Simulation summary

Crystal  Case  Theory  Remark  Result
an isolated pair of neutral Ar and Cd atoms  lowest electronic state found, the interaction energy over the bare nuclei's repulsion  scalar-relativistic r²SCAN  not checked against measurements; the basis may hold a barely bound electron too tightly  screening function (0.45 Å apart) 0.0758
amorphous oxide with a metal composition of In:Ga:Zn = 5:1:3  O atom (bonded to 2 In and 2 Zn; 3.29 Å from the defect) at an O vacancy holding two H (charge +2; as one H on metal and a hydroxyl; the missing O was bonded to 2 In and 1 Zn; nearest metals In at 2.0 Å, In at 2.1 Å, Zn at 2.3 Å, In at 3.2 Å and Zn at 3.3 Å)  DFT-r2SCAN  not checked against measurements; a learned potential made the glass; without the cell's charged background, about 0.2 eV higher per unit of positive charge; with the core hole its sign may differ  initial-state O 1s binding-energy shift (relative to its element's mean in the defect-free film) 0.31 eV; initial-state O 1s binding-energy shift (relative to the same atom without the defect) 0.12 eV